Computed values

Task: estimate the MS1 result for a bismuth atom occupying a tin lattice site (BiSn) in Ba₃Sn₂O₇ in I4/mmm, tetragonal (substituted fraction x = 1/4) (remark: doubtful).
Answer: total spin moment per cell 0.374 μB and max. atomic spin moment m_s 0.080 μB